r2SCAN+rVV10 predicts that HgSnPo (P4/nmm, #129) has an absorption of a small sphere in water (400 to 700 nm) of 9.9 μm²/μm³ and an absorption of a small sphere in water (700 to 1350 nm) of 1.8 μm²/μm³.

r2SCAN gives CaAgZn (Ima2) an absorption of a small sphere in water (400 to 700 nm) of 26 μm²/μm³ and an absorption of a small sphere in water (700 to 1350 nm) of 4.4 μm²/μm³.

r2SCAN predicts that Sc2Ir2Ga3Ge (Cm, #8) has an absorption of a small sphere in water (400 to 700 nm) of 16 μm²/μm³ and an absorption of a small sphere in water (700 to 1350 nm) of 5.5 μm²/μm³.

r2SCAN predicts that Ca2Au2In3 (C2/m, #12) has an absorption of a small sphere in water (400 to 700 nm) of 19 μm²/μm³ and an absorption of a small sphere in water (700 to 1350 nm) of 4.4 μm²/μm³.

r2SCAN gives LaCu2In5 (Immm, #71) an absorption of a small sphere in water (400 to 700 nm) of 11 μm²/μm³ and an absorption of a small sphere in water (700 to 1350 nm) of 3.3 μm²/μm³.

r2SCAN predicts that CaCu9Ag2 (R-3m) has an absorption of a small sphere in water (400 to 700 nm) of 22 μm²/μm³ and an absorption of a small sphere in water (700 to 1350 nm) of 3.1 μm²/μm³.

r2SCAN predicts that Y2Rh2ZnAl (Ibam, #72) has an absorption of a small sphere in water (400 to 700 nm) of 18 μm²/μm³ and an absorption of a small sphere in water (700 to 1350 nm) of 4.9 μm²/μm³.

r2SCAN predicts that Mg7Ga3 (C2/m, #12) has an absorption of a small sphere in water (400 to 700 nm) of 7.2 μm²/μm³ and an absorption of a small sphere in water (700 to 1350 nm) of 2.4 μm²/μm³.

r2SCAN gives Mg4Ag (I4/mmm, #139) an absorption of a small sphere in water (400 to 700 nm) of 5.7 μm²/μm³ and an absorption of a small sphere in water (700 to 1350 nm) of 1.8 μm²/μm³.

r2SCAN+rVV10 predicts that La6Si2AsTe3 (C2/m) has an absorption of a small sphere in water (400 to 700 nm) of 12 μm²/μm³ and an absorption of a small sphere in water (700 to 1350 nm) of 6.2 μm²/μm³.

r2SCAN+rVV10 gives Ca5Y3Se8 (R-3m, #166) an absorption of a small sphere in water (400 to 700 nm) of 5.1 μm²/μm³ and an absorption of a small sphere in water (700 to 1350 nm) of 32 μm²/μm³.

r2SCAN gives V6W5Ge (Immm, #71) an absorption of a small sphere in water (400 to 700 nm) of 10 μm²/μm³ and an absorption of a small sphere in water (700 to 1350 nm) of 3.6 μm²/μm³.